Calculated properties

formula & space group & case & functional & mean electron effective mass [m_e] \\
\hline
Al4Te2SeS & P3m1 & ε_[1-100] = +2%, uniaxial & PBE+D3(BJ) & 0.42 \\
ordered Mg0.5Zn0.5O & R-3m & - & r2SCAN meta-GGA & 0.31 \\
ordered In0.25Ga0.75N & P3m1 & - & r2SCAN meta-GGA & 0.14 \\
Cs2LiLuCl6 & R-3m & - & r2SCAN meta-GGA & 1.46 \\